Simulation summary

Q: What does DFT (LDA) give for rock salt AlN with compensating vacancies on 4.17% of the cation sites and compensating vacancies on 4.17% of the N sites (fully relaxed Al46N46 supercell) (remark: the same calculation in r2SCAN+rVV10 missed its lab check)?
A: The E − Ewz is 142.5 meV per formula unit.

Task: estimate the DFT (r2SCAN) result for an O vacancy holding one H in amorphous In-Sn-Zn oxide (In:Sn:Zn = 3:1:2) (charge +1, with H bonded to Sn at 1.80 Å, In at 2.35 Å, and 2.65 Å from the nearest O) (remark: a learned potential made the glass; this method's wavenumbers just missed their lab check).
Answer: harmonic ν_max of H 1530 cm-1 and H Bader charge -0.41 e

Task: estimate the scalar-relativistic Hartree-Fock result for an isolated pair of neutral Ne and Nb atoms (lowest electronic state found, relative to the separate atoms) (remark: not checked against measurements).
Answer: E_int at R = 0.2 Å 7817.7 eV, E_int at R = 0.25 Å 4880.3 eV, E_int at R = 0.3 Å 3184.0 eV, E_int at R = 0.35 Å 2170.4 eV, E_int at R = 0.4 Å 1541.6 eV and E_int at R = 0.45 Å 1132.4 eV

Q: What does LDA on r²SCAN+rVV10 geometries give for an unsupported 2-cation-layer (001) slab cleaved from ferroelectric o-HfO2 (Pca21) (bulk polarization along c, both surfaces with 2 H2O adsorbed apiece per 26 Å² cell, surface polarity assigned as cleaved) (remark: not checked against measurements)?
A: The total energy of the corresponding bulk phase relative to the bulk m-phase (P21/c) is 48.6 meV per cation.